First-principles data

Compound  Space group  Case  Method  Remark  Result
SrCa2Zn9  C2/m  Mg substituting for Zn (site 3 of 3), 1 in 27  BLYP  -  N(E) within ~0.4 eV of E$_F$ 0.438 states/eV per atom
Ti$_2$Al$_3$  -  (100)-oriented film, thickness ≈ 8 Å, indexed as {110} in the underlying cubic cell, Ge substituted for the outermost Al  DFT-HSE06  -  calculated VBM–CBM gap 0.0 eV
cubic RuSn  Pm$\bar{3}$m  (110) surface, 13.6 Å thick layer  optB88-vdW  doubtful: it includes the strain energy of another functional's geometry  surface formation energy 0.9 J/m²
triclinic ordered SnS$_{1.5}$Te$_{0.5}$  P1  Te-site As (site 1 of 2), on 1 of 4 sublattice sites  DFT (LDA)  doubtful: it includes the strain energy of another functional's geometry  substitution energy E$_{sub}$ 0.7 eV
orthorhombic CuNiIrS$_4$  Imma  neutral Cu monovacancy, simulation box of 28 atoms  DFT-PBEsol  -  N(E) within ~0.4 eV of E$_F$ 0.517 states/eV per atom
tetragonal Cs$_2$KMoBr$_4$Cl$_2$  I4/mmm  -  DFT-r2SCAN  -  net spin moment 0.3 μ_B/atom
monoclinic Sc$_3$Ag$_2$Ga$_4$  C2/m  -  HISS  -  calculated VBM–CBM gap 0.0 eV
Zr3Al2  P42/mnm  -  DFT-HSE06  -  N(E) within ~0.4 eV of E$_F$ 0.752 states/eV per atom
tetragonal VO  P4/nmm  neutral vanadium monovacancy, simulation box of 32 atoms  r2SCAN+D3(BJ)-ATM  doubtful  spin polarisation of the electronic states near the Fermi level 79.82 %; total magnetization of the cell 11 Bohr magnetons; maximum site-projected spin moment 2.005 Bohr magnetons
Sr2MgZn  P4/mmm  (110) surface, 5.5 Å film  DFT-HSE06  doubtful  N(E) within ~0.2 eV of E$_F$ 0.714 states/eV per atom
monoclinic Si$_7$C$_5$  Pm  neutral interstitial Li, 24-atom cell, C-rich growth conditions  TM  doubtful: it includes the strain energy of another functional's geometry  formation enthalpy 0.3 eV
orthorhombic ordered ScGa$_{2.5}$Al$_{0.5}$  Pbam  neutral antisite Ga on the Al sublattice, simulation box of 32 atoms  DFT (LDA)  -  N(E) within ~0.4 eV of E$_F$ 0.380 states/eV per atom